compound  symmetry  case  theory  remark  result
AgNi2La2(101)  P4/mbm  11.8 Å thick film  PBEsol  -  vacuum work function 2.85 eV
AlCuAuMn  F-43m  -  PBEsol  -  bulk modulus B0 144 GPa
AlBAs2  P1  germanium dopant on an arsenic site (GeAs) (site 6 of 6), substituted fraction x = 1/24  r2SCAN  -  lattice constant a 3.640 angstrom; b lattice parameter 6.571 angstrom; c-axis lattice parameter 9.697 angstrom; average bond length at the dopant site (4 nearest neighbors) 2.297 angstrom; relative variation of the volume per atom -0.168 %
Pb7Se4Te3  Cm  neutral Te interstitial, 42-atom cell, from the pure elements  MS2  doubtful: it includes the strain energy of another functional's geometry  defect formation enthalpy ΔHf 1.63 eV
CuIr4La2As3  P-4m2  -  r2SCAN  -  lattice constant a 4.228 angstrom; c-axis lattice parameter 10.22 angstrom
rhombohedral perovskite CuLaO3  -  tellurium dopant on a copper site (TeCu), substituted fraction x = 1/8  r2SCAN+SOC  -  near-Fermi-level density of states (DOS, window half-width ≈ 0.4 eV) 0.249 states/eV per atom
Sr2CrTaO6  I4/m  -  PBEsol+DMFT  not the ground state  largest local d moment surviving at long times in the paramagnet 2.886 μ_B; largest instantaneous d-shell moment m_inst 3.038 μ_B
stannite Cu2HgGeS4  I-42m  As substituting for Hg, 1 in 4  HISS  doubtful  M_tot per cell 0.500 μ_B; maximum atom-resolved spin moment 0.176 μ_B